At the B3LYP-D4/C-PCM level, TS3 (aq.) of HF/H3O⁺ etching of the Zr-O bond in cluster Zr(OH)2F-OZr(OH)3 modelling ZrO2 (3 further explicit waters, etchant at 1 mol/L, its parts already together, a path on which the metal first binds the new group; at this point: Zr-O breaks) shows a Zr–O distance to the leaving group of 3.098 Å and a magnitude of the imaginary vibrational frequency of 108 cm^-1.